{"formula": "(10-10) Ge7Hf10 surface", "sg": "P-31m", "xc": "r2SCAN", "surface energy [J/m2]": 1.84}
{"formula": "(101) Al3GeP2 surface", "sg": "I-4m2", "xc": "PBEsol", "remark": "perhaps lowered by a distortion", "surface energy [J/m2]": 0.84}
{"formula": "(100) As6Mg4PtRh6 surface", "sg": "Im-3m", "xc": "r2SCAN", "surface energy [J/m2]": 1.35}
{"formula": "(01-12) Re3VZr2 surface", "sg": "R-3m", "xc": "r2SCAN", "surface energy [J/m2]": 3.03}